Computed values

| Compound | Space group | Method | Result |
|---|---|---|---|
| TiWSeTe3 | P3m1, #156 | rev-vdW-DF2 | theoretical density 7.660 g cm⁻³; mean nearest-neighbour distance 2.687 Å; lattice parameter a 3.567 Å; c lattice constant 13.65 Å; average distance from the Ti site to its 6 nearest neighbors 2.676 Å |
| ordered AlP0.5As0.5 | R3m, #160 | PBE | theoretical density 2.996 g cm⁻³; mean nearest-neighbour distance 2.415 Å; lattice parameter a 3.971 Å; c lattice constant 38.92 Å; average distance from the Al site to its 4 nearest neighbors 2.433 Å |